Simulation summary

Formula & Symmetry & Theory & Result \\
\hline
γ-F6H8N2Si & - & HSE06 & theoretical minimum direct energy gap 9.42 eV; bandgap calculated with spin–orbit coupling (SOC) 9.41 eV \\
tetragonal AgGa2PtSr & P4/nmm & r2SCAN & ⟨V_Bader⟩(Sr) 18.6 Å3; ⟨V_Bader⟩(Pt) 27.8 Å3; ⟨V_Bader⟩(Ag) 23.1 Å3; ⟨V_Bader⟩(Ga) 17.2 Å3 \\